DFT results

formula	case	theory	remark	net Mo atom uptake per ALD cycle at 100 °C [atoms/nm²]
Mo thermal ALD process MoBr4/HI/H2 on Mo(110)	doses: 10 Pa for 2 s then 100 Pa for 10 s then 100 Pa for 10 s, with 5 s purges	a mean-field microkinetic model on optB88-vdW//rev-vdW-DF2 (worse than guessing on published processes)	this model missed its lab check; no growth of Mo, with solid MoI2 favoured; that may be false, as this functional puts deposition too far uphill	0.00